First-principles data

- OsW2B2(010) surface [Pnnm]: r2SCAN+rVV10 work function 5.2 eV
- In2IrLi(110) surface [Fm-3m]: r²SCAN work function 4.3 eV
- Ga2Mg2Y(111) surface [P4/mmm]: r²SCAN work function 4.0 eV
- GaIr2Lu2(112) surface [Immm]: r²SCAN work function 3.8 eV